Simulation summary

With WC, we obtain for rubidium hexafluorotantalate (RbTaF$_{6}$) (No. 225) (under uniaxial strain of +1% in the [001] direction) an elastic strain energy of 0.394 meV/atom and a uniaxial stress σ (positive in tension) of 0.370 GPa.
With r2SCAN+rVV10, we obtain for Mo2SSeTe2 (R3m) (-2.4% biaxial strain in the (0001) plane) (remark: doubtful: two programs disagree under rVV10) an elastic strain energy of 16.32 meV/atom.
Calculations on sodium gold oxide (Na$_{3}$AuO) (No. 221) ((001) plane strained biaxially by +1%) with DFT (PBEsol) yield an elastic strain energy of 0.852 meV/atom and an average in-plane stress (σ$_{xx}$ + σ$_{yy}$)/2 (tensile > 0) of 0.737 GPa.
Calculations on cesium lead fluoride (CsPb$_{2}$F$_{5}$) (No. 139) (under uniaxial strain of -1.6% in the [100] direction) with DFT (r2SCAN) yield an elastic strain energy of 1.169 meV/atom and a uniaxial stress σ (positive in tension) of -1.207 GPa.